α-aluminum(III) oxide, C-N pair (C(O)–N(O)), charge +1, spin 1, about C1 symmetry, nucleus: Al with 5 O at 1.86 to 1.98 Å and 1 N at 1.96 Å, 2.76 Å from the atom with the most spin by PBEsol on HSE06 geometries (remark: the ground state is unsure) => quadrupole coupling eQVzz/h of ²⁷Al 3.15 MHz, net spin on the atom (in its Voronoi cell) 0.030 electrons